Computed values

| Compound | Symmetry | System | Theory | Remark | Result |
|---|---|---|---|---|---|
| ordered CdSe0.5Te0.5 (11-20) | P3m1, no. 156 | 4.5 Å film | DFT-PBE | - | ionization energy 5.71 eV |
| ScGaO3 | R32, no. 155 | neutral point defect v_Sc, 40-atom cell | DFT-PBEsol | - | calculated widest gap near the Fermi level 3.328 eV; calculated gap between filled and empty levels 0.230 eV |
| CoMgGeO4 | Imma, no. 74 | neutral point defect v_Ge, 28-atom cell | DFT-PBEsol | - | mean outward shift of the defect site's first shell of neighbours 0.277 Å; largest shift of a host atom 0.450 Å |
| HgCd2Te3 (100) | I-4m2, no. 119 | 4.7 Å film | DFT-PBE | - | calculated smallest direct gap 1.492 eV |
| Bi6Te6SeS2 | - | nanosheet | DFT-PBEsol | - | calculated band gap 0.86 eV |
| TaNb2C3 | Immm | (010) surface, 4.4 Å film | MACE-MPA-0 (machine-learned potential) | - | surface energy 1.81 J/m2 |
| CdI2-type FeBr2 | - | nanosheet, 4 layers | rev-vdW-DF2 | - | work function 5.42 eV |
| ordered InSe0.75S0.25 | Pmn21, no. 31 | nanosheet, 2 layers | HSE06@PBE | doubtful | ionization energy 6.22 eV |
| ZnS | P42/mnm, no. 136 | neutral point defect H_i, 32-atom cell, S-rich | LAK | doubtful: it includes the strain energy of another functional's geometry | formation energy 2.38 eV |
| WRhO2S2 (010) | Cmmm, no. 65 | 8.0 Å film | PET-MAD-S 1.6 (machine-learned potential) | - | surface energy 0.98 J/m2 |
| ordered NiGe0.5Si0.5 | - | (100) surface slab, about 9 Å thick, with V for the outermost Ge | DFT-PBE | - | net magnetic moment 0.25 μB/atom |
| Bi2Sb2SeTe5 | Cm, no. 8 | nanosheet, 2 layers | optB86b-vdW | doubtful | electron affinity 4.62 eV |